First-principles data

Crystal; Space group; System; Theory; Remark; Theoretical band gap Eg [eV]; lab value
magnesium acetylide; P42/mnm; (110) face, 8.3-Å-thick slab; r²SCAN; -; 3.02; -
Au2Ag8Zn; -; (001) film, about 12 Å thick (on the ordered crystal's own axes); HSE06; -; 0.00; -
Y2CdMgAs2O2; P-4m2; -; M06-HF; -; 5.74; -
AgGe2P3; Cc; -; HSE06; -; 0.45; -
CaCu4Zn2; I4/mmm; (101) surface, 7.8 Å film; HSE06; -; 0.00; -
In5Ga3Te4Se4; Cm; ultrathin sheet, 2-layer-thick film; HSE06+D3(BJ); -; 1.37; -
Cd6SSe5; P31m; -; TASK; -; 2.10; -
MoIrRh3Ni3; P-4m2; -; HSE06; -; 0.00; -
Mn6Rh5Pd; Cmmm; (010) face, 6.4-Å-thick slab; PBEsol; -; 0.00; -
Sc3NO3; P21/m; (010) face, 6.3-Å-thick slab; HSE12; -; 4.18; -
ZrIrCoZn; F-43m; (110) face, 4.3-Å-thick slab; r²SCAN; -; 0.00; -
Sr3SeTe2; Immm; (001) face, 6.9-Å-thick slab; HSE06; -; 1.73; -
Zr2PtGe; P21/m; (010) face, 3.9-Å-thick slab; HISS+SOC; -; 0.00; -
KSrBi; P4/nmm; -; evGW0@r²SCAN; -; 1.65; -
Pb3Sn2SeTe4; I4/mmm; -; HISS; -; 0.42; -
NbV2; P63/mmc; -; HSE06; -; 0.00; -
ZrSe; P4/nmm; -; HSE06; -; 0.00; -
TaNb2VN4; P-6m2; (11-20) face, 7.2-Å-thick slab; EV93; -; 0.00; -
aluminum sulfide; Cm; -; r²SCAN; -; 2.46; Al2S3 (wurtzite): band gap = 4.1 eV (298 K)
SnGeC2; P-4m2; -; HSE06; -; 2.01; -
Y5Ru4Ni; P4/mmm; (101) face, 13.2-Å-thick slab; HSE06; -; 0.00; -
Ba3Pd2PtMn3Ga3; Cm; -; HSE12s; -; 0.00; -
HfZr2S6; P-3m1; (11-20) face, 7.0-Å-thick slab; HSE06; doubtful: the cells may differ in a second way, such as a distortion that only some of them made, so their differences needn't come from the stated change; 1.85; -
In5Sn2; C2/m; -; MS-B86bl; -; 0.00; -
Y2Pt2Bi; P4/mbm; (100) face, 15.8-Å-thick slab; AM05; -; 0.00; -
TaRhSi; Pnma; (100) surface, 9.5 Å film; PBEsol; -; 0.00; -
W3Mo2; R-3m; (0001) face, 13.6-Å-thick slab; WC; -; 0.00; -
La3Pd6Zn2Al; P-3m1; (10-10) face, 9.8-Å-thick slab; PBEsol; -; 0.00; -
Sc2ZrZn; P4/mmm; (110) face, 4.5-Å-thick slab; HSE06; -; 0.00; -
Cd2Si; Fm-3m; -; HSEsol; -; 0.00; -
copper(II) hexafluorozirconate; C2/m; -; HSE06; doubtful; 4.43; -
Mg2CdS2Se; Cmc21; (010) surface, 10.7 Å film; HSE06; -; 3.37; -